DFT results

Crystal, Symmetry, lab value, Theory, Remark, Calculated band-gap energy [eV]
LiPtBi, F-43m, -, r2SCAN meta-GGA, -, 0.00
ordered Mg0.5Zn0.5S, P-4m2, -, HSE06 hybrid DFT, -, 3.81
CON6, Pnma, -, HSE06 hybrid DFT, -, 4.94
BaPdS2, Cmcm, -, HSE06 hybrid DFT, -, 1.31
ordered Sc0.25Al0.75N, Cm, -, evGW0, -, 5.62
KCu2NbSe4, Ama2, -, r2SCANh, -, 2.26
Ca2(O2)Cl2, C2/m, -, r2SCAN meta-GGA, -, 3.49
pyrite-type CuS2, -, "band gap 0 eV (pyrite, a metal, no gap)", r2SCAN meta-GGA, -, 0.00
WO(PO4), C2/c, -, r2SCAN+U, -, 1.10
(NH4)2(HSO4)(H2PO4), P21, -, HSE06 hybrid DFT, -, 7.19
CrAl3, I4/mmm, -, r2SCAN meta-GGA, -, 0.00
ScIn3Se6, R3, -, HSE06 hybrid DFT, -, 1.23
Ta4MoC4, I4/m, -, r2SCAN meta-GGA, -, 0.00
LiCl, P63mc, "LiCl (Fm-3m): band gap 9.5 eV (approximate, exciton absorption not clearly separated, optical absorption)", HSE06 hybrid DFT, -, 7.35
NaHgPO4, Cmcm, -, HSE06 hybrid DFT, -, 3.32
Sc2GeTe4, R-3m, -, HSE06 hybrid DFT, -, 1.23
SiTe, Cmc2_1, "SiTe (amorphous): optical gap 1.24 eV (mobility edge to mobility edge transition, pump-probe reflectivity)", G0W0 with spin-orbit coupling, -, 1.13
ordered PbTe0.75Se0.25, P2/c, -, r2SCAN+rVV10, -, 0.81
anti-K2NiF4-type Ba4Sb2O, -, -, G0W0 with spin-orbit coupling, -, 1.37
cubic GeTe, Fm-3m, "GeTe (amorphous): optical gap 0.7 eV (298 K, Tauc gap)", HSE06 hybrid DFT, -, 0.49
Tl2CN2, P-1, -, G0W0 with spin-orbit coupling, -, 2.54
ecandrewsite (ZnTiO3), -, band gap 3.1 eV, HSE06 hybrid DFT, -, 4.77
RbLiO, Pnma, -, HSE06 hybrid DFT, -, 3.85
BaBiF5, P2_1/c, -, r2SCAN+rVV10, -, 5.57
spinel Cu2GeO4, I41/amd, -, r2SCAN+U, -, 2.35
Sr2SiO3Cl2, I4/m, -, HSE06 hybrid DFT, -, 6.69
Tl2MnSiTe4, I-42m, -, HSE06 hybrid DFT, -, 0.98
Tm4Mn4Sn7, I4/mmm, -, r2SCAN meta-GGA, 4f levels left out, 0.00
Ca3SbP, Pm-3m, -, DD-RSH-CAM with spin-orbit coupling, -, 1.14
LaCuOS, P4/nmm, "band gap 3.1 eV (ZrCuSiAs type, direct)", HSE06 hybrid DFT, -, 2.89
Sc3CuO, Cmcm, -, r2SCAN meta-GGA, -, 0.00
K2NaAlP2, Ibam, -, HSE06 hybrid DFT, -, 2.35